First-principles data

Q: What does r2SCAN with a full core hole give for an O atom (neighbours Ga at 1.83 Å (which has 4 O), Ga at 1.88 Å (5 O), In at 2.14 Å (5 O)) in a-InGaZnO (In:Ga:Zn = 1:4:1) (quenched structure 2, no defects, broadening of 1 eV, energy axis shifted so the ZnO peak matches experiment) (remark: such values missed their lab check; a learned potential made the glass)?
A: The peak energy of the O K-edge absorption (5th of 5 peaks) is 545.0 eV.